FeSe in No. 194, spin-unpolarized by PBE => D(E) averaged from about 0.4 eV below to about 0.4 eV above EF 1.121 states/eV per atom
Ba2Cu3LaO7 in No. 47, (001) in-plane biaxial strain of +2% by PBEsol (remark: doubtful) => D(E) averaged from about 0.4 eV below to about 0.4 eV above EF 0.398 states/eV per atom, strain energy 8.196 meV/atom